DFT results

| formula | case | theory | remark | segregation energy from its most stable site in bulk Ru (negative if bound) [eV] |
|---|---|---|---|---|
| interstitial C at the asymmetric 86° grain boundary (8 -9 1 5)/(4 -3 -1 -15) in hcp Ru | site ranked 2 of 84 from the most stable by a learned potential, 0.97 solute atoms per nm² | PBEsol | not checked against measurements | -1.54 |